First-principles data

1. NpNaO4 (Cmmm), 237Np Mössbauer effect: r2SCAN meta-GGA Np IS vs. NpAl2 -74 mm/s, eQV_zz(Np) -257.48 mm/s, electric field gradient Vzz at Np -132 ×10²¹ V/m², quadrupole asymmetry parameter for neptunium 0.58
2. Li3NpN3 (Pm-3m), 237Np Mössbauer spectrum: r2SCAN meta-GGA Np IS vs. NpAl2 -54 mm/s, eQV_zz(Np) 0.00 mm/s